DFT (r2SCAN) gives the (100) surface of CaZn2(PO4)2 [P-1] (ending in 3 O over ZnO) a calculated energy gap at the surface of 3.93 eV.